Computed values

At the r2SCAN meta-GGA level, Al2MoO6 (C2) shows a ΔH_f of -2.63 eV atom⁻¹.